DFT results

Ge8Ru2AsP7 [P1], middle pair by r2SCAN+D3(BJ)-ATM (remark: doubtful: it includes the strain energy of another functional's geometry) => binding energy E$_b$ of the defect pair (negative for attraction) 0.030 eV
Ta$_6$VMo$_5$C$_2$N$_6$ [No. 8], dopants far apart by r2SCAN (remark: doubtful: the reference from which the result counts may be unsound) => binding energy E$_b$ of the defect pair (negative for attraction) 0.049 eV
ScIn5CN5 [P1], far pair by MACE-MPA-0 (machine-learned potential) => binding energy E$_b$ of the defect pair (negative for attraction) -0.685 eV
Sr6Ga9Al13Zn2 [P1], close pair by HISS (remark: doubtful: it includes the strain energy of another functional's geometry) => binding energy E$_b$ of the defect pair (negative for attraction) -0.046 eV
Mg$_{25}$Mn$_2$Se$_{27}$ [No. 44], two dopants in close proximity by HISS (remark: doubtful: it includes the strain energy of another functional's geometry) => binding energy E$_b$ of the defect pair (negative for attraction) 0.006 eV
NaSc7C6 [No. 1], middle dopant pair by MACE-MPA-0 (machine-learned potential) => binding energy E$_b$ of the defect pair (negative for attraction) 0.033 eV
Sc7SnO12 [P1], close pair by r2SCAN (remark: doubtful: the reference from which the result counts may be unsound) => binding energy E$_b$ of the defect pair (negative for attraction) -1.086 eV
Mg$_4$Al$_7$Ge [No. 5], dopants far apart by PBEsol (remark: doubtful) => binding energy E$_b$ of the defect pair (negative for attraction) -0.074 eV